Within DFT-HSE06, the (1 1 1) face of BiCa2O4 [Fd-3m] (terminated by half a plane of Ca, with Bi beneath, from the bulk band edges) is found to have an ionization potential (IP) of 4.00 eV.

The (1 0 0) face of NbSiSb [P4/nmm] (terminated by half a plane of NbSiSb, with NbSiSb beneath) was studied in DFT-r2SCAN, where its Δz of surface Nb (positive away from the slab center) equals -0.20 Å, its Δz of surface Si (positive away from the slab center) equals -0.22 Å and its Δz of surface Sb (positive away from the slab center) equals 0.08 Å.

Within DFT-HSE06, F replacing O in Sn2Ba3O7 [I4/mmm] (4e site (0, 0, 0.31)) is found to have an E(+1/0) - E_VBM of 3.52 eV and an E_CBM - E(+1/0) of 0.02 eV.

Mg replacing Al in Al4Sc2Ba6O15 [P2/c] (4g site at (0.25, 0.25, 0.05)) was studied in r2SCAN with HSE06 band edges (remark: further charges may be stable), where its emission bandwidth at 300 K for electron capture by a center of charge 0 equals 0.67 eV.

The (1 1 0) face of TiBa3S5 [I4/mcm] (Ba2S2-terminated, with Ba beneath, from the bulk band edges) was studied in DFT-HSE06, where its ionization potential (IP) equals 5.03 eV.

Within r2SCAN+rVV10 with HSE06 band edges, a native Se interstitial in YSbSe3 [P21/m] (remark: further charges may be stable) is found to have an emission bandwidth at 300 K for electron capture by a center of charge -1 of 0.31 eV.

Within DFT-HSE06, Si replacing Al in aluminum selenide [Cc] (Wyckoff position 4a (0.16, 0.4, 0.49)) is found to have an E(+1/-1) - E_VBM of 1.70 eV and an E_CBM - E(+1/-1) of 1.19 eV.

The (111) surface of AmSb [Fm-3m] (ending in half a plane of Am over Sb) was studied in r2SCAN+rVV10, where its magnetic moment within the atomic spheres of the uppermost Am atoms equals 6.56 μ_B.